Simulation summary

- B-doped (11-21)[1-100] symmetric tilt grain boundary in hcp Ru, 1.19 solute atoms/nm²: RPBE (remark: the same calculation in r2SCAN missed its lab check) ΔE_seg of the lowest-energy segregation site vs. the most stable bulk Ru site (negative = favourable) -0.32 eV